NbWSe3Te (P3m1), +3% biaxial strain in the (0001) plane by PBE+D3(BJ) => density of states N(E) averaged over approximately EF ± 0.2 eV 0.553 states/eV per atom, elastic strain energy 20.14 meV/atom, mean in-plane stress σ∥ (positive = tensile) 5.090 GPa